Computed values

[PET-MAD-S 1.6 (machine-learned potential)] Mg2Au3Cu intermetallic (Cmmm), (010)-oriented surface, 6.7 Å film: surface energy per unit area = 1.02 J/m2
[hybrid DFT (HSE06)] manganese phosphide Mn3P (Cmcm), (001)-oriented surface, 6.9 Å film (remark: not the ground state; doubtful: it includes the strain energy of another functional's geometry): surface energy per unit area = 0.50 J/m2
[DFT (PBEsol)] rubidium copper tantalum selenide Rb2CuTaSe4 (Fddd), (010)-oriented surface, 6.9 Å film: surface energy per unit area = 0.21 J/m2
[DFT (PBEsol)] Al1 As2 In2 N1(11-20) (P3m1), 7.9 Å film: surface energy per unit area = 0.50 J/m2
[rev-vdW-DF2] Cs5CuBi2 intermetallic (R-3m), (11-20)-oriented surface, 16.1 Å film (remark: doubtful: it includes the strain energy of another functional's geometry): surface energy per unit area = 0.31 J/m2
[DFT (r2SCAN)] Ge3 Si1 Ti1 W1(100) (C2), 6.3 Å film: surface energy per unit area = 1.57 J/m2
[DFT (PBEsol)] calcium hafnium oxide Ca2HfO4 (Pbam), (100)-oriented surface, 8.5 Å film: surface energy per unit area = 1.48 J/m2
[hybrid DFT (HSE06)] cadmium tin sulfide CdSnS2 (P63mc), (11-20)-oriented surface, 4.0 Å film: surface energy per unit area = 0.16 J/m2
[r2SCAN+SOC] MgHf2In3 (Cmmm), (100) surface, 6.2 Å film (remark: doubtful: it includes the strain energy of another functional's geometry): surface energy per unit area = 1.49 J/m2
[WC] ordered CdS0.2Te0.8(100) (Imm2), 9.0 Å film (remark: doubtful: it includes the strain energy of another functional's geometry): surface energy per unit area = 0.34 J/m2
[DFT (PBEsol)] aluminum(10-10) (R-3m), 10.7 Å film: surface energy per unit area = 1.06 J/m2 [observed: Al (Fm-3m): mean surface energy = 0.98 J/m² (crystal-vapor)]
[DFT (r2SCAN)] Mo3IrPt2 intermetallic (P2/m), (100)-oriented surface, 14.6 Å film: surface energy per unit area = 2.53 J/m2
[MACE-MPA-0 (machine-learned potential)] Al6 As5 P1(100) (C2), 6.0 Å film: surface energy per unit area = 0.64 J/m2
[DFT (PBEsol)] Ta3WMo8 (Immm), (001) surface, 9.5 Å film: surface energy per unit area = 3.80 J/m2
[MACE-MPA-0 (machine-learned potential)] Pt2Ni5 intermetallic (C2/m), (100)-oriented surface, 7.9 Å film: surface energy per unit area = 2.43 J/m2
[AM05] Ti3Ru2Sn3 intermetallic (P-62m), (10-10)-oriented surface, 12.6 Å film (remark: doubtful: it includes the strain energy of another functional's geometry): surface energy per unit area = 1.91 J/m2
[DFT (PBEsol)] rubidium strontium tin selenide Rb2SrSn2Se4 (C2/m), (100)-oriented surface, 7.9 Å film: surface energy per unit area = 0.19 J/m2
[MACE-MPA-0+D3(BJ) (machine-learned potential)] Cu1 Ga1 O3 S1 Sr2(100) (P4/nmm), 9.6 Å film: surface energy per unit area = 1.14 J/m2
[DFT (PBEsol)] niobium oxide arsenate(100) (P4/n), 16.5 Å film: surface energy per unit area = 1.06 J/m2
[r2SCAN+rVV10] magnesium platinum palladium germanide MgPtPdGe (F-43m), (110)-oriented surface, 4.4 Å film (remark: doubtful: it includes the strain energy of another functional's geometry): surface energy per unit area = 1.03 J/m2
[DFT (PBEsol)] As1 Bi3 Te3(010) (P21/m), 4.3 Å film: surface energy per unit area = 0.26 J/m2
[vdW-DF3-opt1] Nb2VMo intermetallic (F-43m), (110)-oriented surface, 4.5 Å film (remark: doubtful: it includes the strain energy of another functional's geometry): surface energy per unit area = 2.54 J/m2
[DFT (r2SCAN)] V5RhPt4 intermetallic (P4/mmm), (101)-oriented surface, 10.6 Å film (remark: doubtful: the cell, or its vacuum, may be too small for this result): surface energy per unit area = 2.70 J/m2
[N12] RhAu8 intermetallic (I4/mmm), (001)-oriented surface, 8.1 Å film (remark: doubtful: it includes the strain energy of another functional's geometry): surface energy per unit area = 1.16 J/m2